DFT results

crystal & case & method & remark & result \\
\hline
SiI(CH$_{3}$)$_{2}$* fragmentation step giving SiICH$_{3}$* + CH$_{3}$* on an Cu(111) slab & - & r²SCAN+rVV10//rev-vdW-DF2 & not checked against measurements; an adsorbate has partly split & reaction energy for separately adsorbed reactants and products 3.28 eV \\
the reaction CH3C(C)CHC(C)CH3* → CH3C(C)CH* + CH3CC* on Ru(0001) precovered with 3.9 N per nm² & 1.02 nm² cell & RPBE//rev-vdW-DF2 & not checked against measurements; the layer rearranges into a higher form than its reference, and a lower one may exist; the search may have missed a lower arrangement of the layer & reaction energy for separately adsorbed reactants and products 0.71 eV \\
decomposition of surface-bound SiF(CH$_{3}$)$_{2}$ to surface-bound Si(CH$_{3}$)$_{2}$ and fluorine adatom on Mo(110) & - & optB88-vdW//rev-vdW-DF2 & not checked against measurements & reaction energy for separately adsorbed reactants and products 0.10 eV \\
bare (110) face of tungsten & reaction Hf(NO3)4 → HfN3O10* + O* + NO* (in which further bonds part too), in-plane cell area 1.13 nm² & r²SCAN+rVV10 & not checked against measurements; other bonds change too & reaction energy to the adsorbed products, relative to the separated reactants -11.21 eV \\
reaction Al(N(CH3)2)2(Me-amd)* → Al(N(CH3)2)(Me-amd)* + N(CH3)2* on Al-terminated RuAl(100) & Me-amd: N,N'-dimethylacetamidinate & r²SCAN+rVV10//rev-vdW-DF2 & this method puts whole depositions too far uphill & reaction energy for separately adsorbed reactants and products 0.67 eV \\
the reaction CH3CHCH* → CH3CCH* + H* on Ni/Si-terminated NiSi(111) & - & RPBE//rev-vdW-DF2 & not checked against measurements & reaction energy for separately adsorbed reactants and products 0.06 eV \\
Ir(CH$_{2}$CHCH)(CO)$_{3}$* fragmentation step giving Ir(CO)$_{3}$* + CH$_{2}$CHCH* on an Ir(211) slab & - & RPBE//rev-vdW-DF2 & this method puts whole depositions too far uphill & reaction energy for separately adsorbed reactants and products -1.66 eV \\
the reaction cyclo[CCH(O)CH2CH2CCHCH2CH]* → cyclo[CCH(O)CH2CH2CCHCHCH]* + H* on Rh(111) & - & optB88-vdW//rev-vdW-DF2 & not checked against measurements & reaction energy for separately adsorbed reactants and products -0.56 eV \\